OH-terminated α-cristobalite SiO2(101) bearing 4.9 single Si–OH groups per square nanometer, C atom (in C4H11HfO3; bonded to 2 H, O and C; one of 2 alike) of the adsorbed product of the step O-Hf(OEt)3* + H2O → O-Hf(OH)(OEt)2* + EtOH (earlier: Hf(OEt)4 monomer binds at O-H and loses OEt as EtOH), θ = 0.61 nm⁻² by r2SCAN on r2SCAN+rVV10 geometries (remark: the product may have lower forms) => Bader charge of C (ground state) 0.54 e, Bader charge of C (with the core hole, counting its charge) -0.57 e, adsorbate's gain of Bader electrons with the core hole (which overstates the charge transfer) 0.09
0.25 ML O(hcp)/Ru(0001)-(2×2), C atom (bonded to H and 2 C; one of 3 alike) of intact adsorbed pyridine, θ = 0.99 nm⁻² by r2SCAN on r2SCAN+rVV10 geometries => Bader charge of C (ground state) 0.11 e, Bader charge of C (with the core hole, counting its charge) -1.27 e, adsorbate's gain of Bader electrons with the core hole (which overstates the charge transfer) 0.74, range of the initial-state C 1s shifts over the like atoms (highest less lowest) 0.29 eV
bare Si(100), with buckled dimers (p(2×2)), C atom (bonded to 3 F and C) of intact adsorbed CF3COOH, coverage 0.85 per nm² by r2SCAN on r2SCAN+rVV10 geometries (remark: at best metastable, as a reacted form is lower) => Bader charge of C (ground state) 1.85 e
bare Ir(111), C atom (in CH3Zn; bonded to 3 H and Zn) of reacted ZnMe2 (split into CH3Zn (on Ir) and CH3 (on Ir)), coverage 0.98 per nm² by r2SCAN on r2SCAN+rVV10 geometries (remark: other products may be lower) => Bader charge of C (ground state) -0.37 e
amorphous HfO2 with 6.7 OH per nm², C atom (bonded to 3 H and C) of intact adsorbed EtCOOH, coverage 0.84 per nm² by r2SCAN on r2SCAN+rVV10 geometries (remark: one small patch, and a learned potential made the glass) => Bader charge of C (ground state) -0.03 e, Bader charge of C (with the core hole, counting its charge) -1.12 e, adsorbate's gain of Bader electrons with the core hole (which overstates the charge transfer) 0.10
bare α-Al2O3(0001), C atom (in C3H9OSi; bonded to 3 H and Si; one of 2 alike) of reacted SiMe3(OMe) (split into C3H9OSi (on Al and O) and CH3 (on Al)), coverage 0.73 per nm² by r2SCAN on r2SCAN+rVV10 geometries (remark: other products may be lower) => Bader charge of C (ground state) -0.79 e, Bader charge of C (with the core hole, counting its charge) -1.43 e, adsorbate's gain of Bader electrons with the core hole (which overstates the charge transfer) 0.10, range of the initial-state C 1s shifts over the like atoms (highest less lowest) 0.06 eV
clean m-ZrO2(-111), C atom (bonded to H and 2 C; one of 3 alike) of intact adsorbed pyridine, θ = 0.75 nm⁻² by r2SCAN on r2SCAN+rVV10 geometries => Bader charge of C (ground state) 0.14 e, Bader charge of C (with the core hole, counting its charge) -1.24 e, adsorbate's gain of Bader electrons with the core hole (which overstates the charge transfer) 0.14, range of the initial-state C 1s shifts over the like atoms (highest less lowest) 0.32 eV
TiN(100) (clean surface), C atom (in C2H6N; bonded to 3 H and N; one of 2 alike) of the adsorbed product of the step Hf(NMe2)4 → Hf(NMe2)3* + NMe2*, θ = 0.86 nm⁻² by r2SCAN on r2SCAN+rVV10 geometries (remark: the program warned about the relaxation's electronic state; the product may have lower forms) => Bader charge of C (ground state) 0.44 e, range of the initial-state C 1s shifts over the like atoms (highest less lowest) 0.07 eV